r2SCAN meta-GGA run on In12Sn3Bi in P4/mmm finished: states at the Fermi level per eV per atom of its element (In 5s) = 0.13, states at the Fermi level per eV per atom of its element (In 5p) = 0.28, states at the Fermi level per eV per atom of its element (Sn 5s) = 0.077, states at the Fermi level per eV per atom of its element (Sn 5p) = 0.44, states at the Fermi level per eV per atom of its element (Bi 6s) = 0.047, states at the Fermi level per eV per atom of its element (Bi 6p) = 0.55
r2SCAN meta-GGA run on Re7B3 in P6_3mc, hexagonal finished: states at the Fermi level per eV per atom of its element (Re 5d) = 0.63, states at the Fermi level per eV per atom of its element (B 2p) = 0.044
r2SCAN+rVV10 run on Ba5Au2O2 in C2/m, monoclinic finished: states at the Fermi level per eV per atom of its element (Ba 5d) = 0.58, states at the Fermi level per eV per atom of its element (Au 5d) = 0.025, states at the Fermi level per eV per atom of its element (O 2p) = 0.051
r2SCAN meta-GGA run on Rh2TiIn in P4/mmm, tetragonal finished: states at the Fermi level per eV per atom of its element (Rh 4d) = 0.62, states at the Fermi level per eV per atom of its element (Ti 3d) = 0.59, states at the Fermi level per eV per atom of its element (In 5s) = 0.033, states at the Fermi level per eV per atom of its element (In 5p) = 0.28
r2SCAN meta-GGA run on MgIrSi2 in Cmcm, orthorhombic finished: states at the Fermi level per eV per atom of its element (Ir 5d) = 0.25, states at the Fermi level per eV per atom of its element (Si 3p) = 0.26
r2SCAN meta-GGA run on HfPd6Sn in P4/mmm, tetragonal finished: states at the Fermi level per eV per atom of its element (Hf 5d) = 0.18, states at the Fermi level per eV per atom of its element (Pd 4d) = 0.091, states at the Fermi level per eV per atom of its element (Sn 5s) = 0.027, states at the Fermi level per eV per atom of its element (Sn 5p) = 0.35
r2SCAN meta-GGA run on Gd3WB7 in Cmcm, orthorhombic finished: states at the Fermi level per eV per atom of its element (Gd 5d) = 0.26, states at the Fermi level per eV per atom of its element (Gd 4f) = 0.021, states at the Fermi level per eV per atom of its element (W 5d) = 0.42, states at the Fermi level per eV per atom of its element (B 2p) = 0.078
r2SCAN meta-GGA run on Sr2Pt4InAs3 in P-4m2 finished: states at the Fermi level per eV per atom of its element (Sr 4d) = 0.41, states at the Fermi level per eV per atom of its element (Pt 5d) = 0.47, states at the Fermi level per eV per atom of its element (In 5s) = 0.089, states at the Fermi level per eV per atom of its element (In 5p) = 0.42, states at the Fermi level per eV per atom of its element (As 4s) = 0.068, states at the Fermi level per eV per atom of its element (As 4p) = 0.50
r2SCAN+rVV10 run on Y6AsTe2Se3 in C2/m, monoclinic finished: states at the Fermi level per eV per atom of its element (Y 4d) = 0.64, states at the Fermi level per eV per atom of its element (As 4s) = 0.005, states at the Fermi level per eV per atom of its element (As 4p) = 0.057, states at the Fermi level per eV per atom of its element (Te 5s) = 0.003, states at the Fermi level per eV per atom of its element (Te 5p) = 0.074, states at the Fermi level per eV per atom of its element (Se 4p) = 0.051
r2SCAN meta-GGA run on Ti3TaFe in C2/m finished: states at the Fermi level per eV per atom of its element (Ti 3d) = 1.12, states at the Fermi level per eV per atom of its element (Ta 5d) = 0.87, states at the Fermi level per eV per atom of its element (Fe 3d) = 0.50
r2SCAN meta-GGA run on Pt5Cu2Ge in Pbam, orthorhombic finished: states at the Fermi level per eV per atom of its element (Pt 5d) = 0.68, states at the Fermi level per eV per atom of its element (Cu 3d) = 0.36, states at the Fermi level per eV per atom of its element (Ge 4s) = 0.071, states at the Fermi level per eV per atom of its element (Ge 4p) = 0.35
r2SCAN meta-GGA run on La4Mg3Ni2 in P2/m, monoclinic finished: states at the Fermi level per eV per atom of its element (La 5d) = 1.36, states at the Fermi level per eV per atom of its element (La 4f) = 0.12, states at the Fermi level per eV per atom of its element (Ni 3d) = 0.32